DFT results

| Crystal | Space group | Method | Remark | Result | measured |
|---|---|---|---|---|---|
| CoPt2Si6 | Immm, #71 | SCAN | doubtful: it includes the strain energy of another functional's geometry | formation energy from the elements -0.55 eV atom⁻¹ | - |
| TiTaC | P3m1, #156 | SevenNet-l3i5 (machine-learned potential) | - | formation energy from the elements -0.67 eV atom⁻¹ | - |
| corundum-type indium sulphide | - | PBE0@PBE | - | calculated smallest direct gap 1.959 eV | In2S3 (β, I41/amd): smallest direct gap = 2.03 eV (300 K, optical) |
| ordered Sn0.25Ge0.5Si0.25O2 | Immm, #71 | PBEsol | - | electron band mass 0.26 m_e | - |